DFT results

1. bare (100)-oriented silicon surface with asymmetric dimers in a primitive (2×2) pattern, surface Si atom (bonded to 3 Si, and to F of the adsorbate; 0.3 Å below the adsorbate-free surface's top heavy atom; one of 3 alike) beside reacted SF6 (split into F3S (on Si) and 3 × F (on Si)), surface coverage 0.85 nm⁻²: r²SCAN ΔSCF on r²SCAN+rVV10 geometries (remark: its lab check passed, but had no case like this; other products may be lower) Si 2p3/2 core ionization energy (relative to the vacuum level of the surface with no adsorbate, calibrated using one experimental peak) 105.45 eV, silicon 2p3/2 core-electron binding energy shift (ΔCEBE) from the same level in the substrate 1.20 eV, Si 2p3/2 CLS in the initial-state approximation, relative to the substrate peak 0.78 eV, Si 2p3/2 final-state shift vs. the substrate line 0.42 eV
2. splitting of surface-bound SiI3N(C(CH3)(NCH3))(CH3) into surface-bound SiI2N(C(CH3)(NCH3))(CH3) and one I adatom on the IrSi(011) slab terminated by silicon (bulk cell edges b < a < c): harmonic transition-state theory on rev-vdW-DF2 (remark: this method missed its lab check on barriers) log10 of the reverse reaction rate per site in s⁻¹ at unit coverages and 300 °C -9.2, log10 of the reaction probability per incident gas molecule at 300 °C 0.0
3. SiO2 (amorphous, dried, strained and exposed Si, free OH: 1.4/nm²), N atom (bonded to N and C, and to Si of the surface) of intact adsorbed benzotriazole, surface coverage 0.69 nm⁻²: HSE06 ΔSCF on r²SCAN+rVV10 geometries (remark: its lab check passed, but had no case like this; one small patch, and a learned potential made the glass; the surface is metastable, as it has a lower form) N 1s core ionization energy (relative to the vacuum level of the surface with no adsorbate, calibrated using one experimental peak) 407.73 eV
4. clean Ru(0001), reaction [CHO2]* + Hf(NMe2)4 → NMe2* + [CHO2]Hf(NMe2)3* (Hf(NMe2)4 = tetrakis(dimethylamido)hafnium) at a full inhibitor layer of HCOOH (bound by HCOOH → CHO2* + ½ H2; 7.6 per nm²), less one molecule per cell,, surface cell area 1.57 nm²: r²SCAN+rVV10 (remark: not checked against measurements) adsorbed-product state energy with respect to the isolated reactants -1.00 eV
5. amorphous In-Ga-Zn oxide (In:Ga:Zn = 4:1:1), O atom (bonded to 4 In; 2.59 Å from the defect) at an O vacancy holding two H (charge 0; as two H on metals; the missing O was bonded to 3 In and 1 Ga; nearest metals In at 2.2 Å, In at 2.2 Å, In at 2.2 Å, Ga at 2.3 Å and In at 3.1 Å): r2SCAN (remark: not checked against measurements; a learned potential made the glass; with the core hole its sign may differ) O 1s BE shift (initial state only) vs. mean O BE of the defect-free film -0.11 eV, initial-state O 1s core-level binding energy shift relative to the same atom in the defect-free structure 0.17 eV
6. intermediate species in the vapor-phase ligand exchange of TaI5 with AlH3 producing TaHI4 and AlH2I, 2S+1 = 1, both reactant-side and product-side bonds present: ωB97X-D3(BJ) ΔS with respect to the free reactants at 298 K and 1 bar -150.0 J/(mol K), bond length d_Ta–Al of the additional bond between the two reacting species 3.13 Å, bond order (Mayer) of the additional Ta···Al bonding interaction between the reactants 0.23, overall charge on the first reactant's atoms by Hirshfeld (stockholder) partitioning 0.12 e
7. bare NiAl(110), I atom (bonded to Si; one of 3 alike) of intact adsorbed SiI4, coverage 1.08 per nm²: RPBE ΔSCF on r²SCAN+rVV10 geometries (remark: its lab check passed, but had no case like this; at best metastable, as a reacted form is lower) binding energy of the I 3d5/2 photoemission line (zero at the Fermi level, calibrated using one measured line) 619.97 eV
8. gas-phase dissociative electron attachment e⁻ + Si(nPr)(OMe)3 → Si(nPr)(OMe)2 + OCH3⁻: ωB97M-V//ωB97X-D3(BJ) (remark: not checked against measurements) thermodynamic threshold (T = 0 K) 3.80 eV